Computed values

Crystal & Space group & System & Theory & Remark & Result \\
\hline
α-Sn & Fd3̄m & substitutional Re impurity, 1 out of 32 & PBEsol & doubtful & N(E) within ~0.4 eV of EF 0.262 states/eV per atom \\
TaMoCN & P3m1 & neutral Mo-site vacancy (site 2 of 2), relative to the pure elements, supercell of 32 atoms & PET-OMAD-S (machine-learned potential) & - & formation energy 3.5 eV \\
InAu₂Sb & P6̄m2 & - & PBEsol+D3(BJ) & - & N(E) within ~0.4 eV of EF 0.370 states/eV per atom \\
Au₂AgZn & R3̄m & (112̄0) slab, film 5.8 angstroms in thickness & PBEsol & - & γ_surf 1.1 J/m² \\
ordered Mg₀.₄Zn₀.₆S₀.₂Se₀.₈ & R3m & (112̄0) slab, film 6.0 angstroms in thickness & HSE06 & - & electron affinity χ 3.2 eV \\
Co3Al3Si & R-3m & neutral Si-on-Co antisite, 28-atom cell, from the pure elements & r2SCAN & - & formation energy 2.4 eV \\
SrPbSe₂ & P4/mmm & Sb incorporated on the Pb sublattice, 1 out of 8 & TASK & - & calculated largest energy gap near the Fermi level 1.560 eV; calculated energy separation between the highest filled and lowest empty states 0.000 eV \\
Hf₄CuZn & P4/mmm & Ni incorporated on the Cu sublattice, 1 out of 4 & vdW-DF-cx & - & N(E) within ~0.4 eV of EF 0.691 states/eV per atom \\
YNpSb₂ & P4/mmm & (110) slab, film 6.1 angstroms in thickness & WC & doubtful: it includes the strain energy of another functional's geometry & γ_surf 0.7 J/m² \\
Cu₂ZrS₃ & - & neutral S-site vacancy (next to 2 Cu and 2 Zr) in a sheet, 36 atoms/cell & PBEsol & - & ionization potential 5.2 eV \\
Zr₂B & R3̄m & - & PBEsol & - & N(E) within ~0.4 eV of EF 0.680 states/eV per atom \\
AgCrP₂S₆ & P2/c & two-dimensional structure, 1 ML & r2SCAN & not the ground state & ionization potential 6.3 eV \\